Calculated properties

When an adsorbed Cl atom on the Si-terminated CoSi<sub>2</sub>(111) surface precovered with 2.7 Co atoms/nm² (lateral cell area: 1.12 nm²) is calculated with rev-vdW-DF2, the shortest Cl–Co bond length between adsorbate and surface is 2.26 Å and the shortest Cl–Si bond length between adsorbate and surface is 2.35 Å. We ran rev-vdW-DF2 on SiCl<sub>3</sub>/CoSi(100) with mixed Co/Si termination and found that its shortest Cl–Co bond length between adsorbate and surface is 2.38 Å, its shortest Si–Co bond length between adsorbate and surface is 2.22 Å and its longest Cl–Si bond in the adsorbed species is 2.28 Å. We ran r2SCAN+rVV10 on Cl* on clean Co(0001) (areal density of adsorbates: 1.19 nm⁻²) and found that its shortest bond from adsorbate Cl to surface Co is 2.33 Å. We ran rev-vdW-DF2 on Co(tmeda)(C2H4)Cl adsorbed on Al/Co-terminated CoAl(110) (tmeda: tetramethylethylenediamine) (remark: a pose with a barely broken bond is lower; some starts fell apart, so it may be short-lived) and found that its shortest Cl–Co bond length between adsorbate and surface is 2.34 Å, its shortest Cl–Al bond length between adsorbate and surface is 2.65 Å, its longest C–H bond in the adsorbed species is 1.16 Å, its cobalt–carbon bond length in the adsorbate is 2.04 Å, its max. C-C bond length (adsorbate) is 1.52 Å and its cobalt–hydrogen bond length in the adsorbate is 1.74 Å.